{"compound": "F diffusion along the coincidence interface of Rh(111) with TiN(001)", "system": "16:11 coincidence cell, rotation angle 4.3°, TiN strained by 2.4% and -0.8%", "method": "DFT (PBEsol)", "remark": "the same calculation in r2SCAN missed its lab check; an idealized interface", "Em of the F–vacancy complex on Rh sites, ∥ [-101] [eV]": 2.08, "Em of the F–vacancy complex on Rh sites, ∥ [1-21] [eV]": 2.08, "fluorine interstitial migration energy in the [-101] direction [eV]": 0.95, "fluorine interstitial migration energy in the [1-21] direction [eV]": 0.95}